{"formula": "monoclinic YNbSe₄ (yttrium niobium selenide)", "sg": "C2/c, No. 15", "xc": "DFT-LDA", "average DOS within approximately ±0.4 eV of the Fermi level [states/eV per atom]": 0.140}
{"formula": "rhombohedral La₅NS₄(1 0 0)", "sg": "R3̄m, No. 166", "case": "13.6 Å thick film", "xc": "BLYP", "average DOS within approximately ±0.2 eV of the Fermi level [states/eV per atom]": 0.594}